First-principles data

The bismuth 4f7/2 core state in orthorhombic Bi2O2S (space group Pnnm, orthorhombic) was studied in HSE06, where its binding energy from the valence band top equals 156.05 eV.

Within r2SCAN, rhombohedral RbLaO2 (space group R-3m, rhombohedral) is found to have an electronic permittivity of 3.53, an ionic permittivity of 15.2, a refractive index of 1.88, a birefringence of 0.152, a reflectance below the gap of 0.093 and an electronic polarisability of 8.64 Å³ per formula unit.